DFT results

compound & system & functional & shortest Ge–S bond length, q = +1 [Å] & off-center distance of the Ge dopant, charge state +1 [Å] & shortest Ge–S bond length, q = 0 [Å] & off-center distance of the Ge dopant, charge state 0 [Å] \\
\hline
zinc-blende ZnS & germanium incorporated on the zinc sublattice (GeZn) & hybrid DFT (HSE06) & 2.38 & 0.05 & 2.49 & 0.23 \\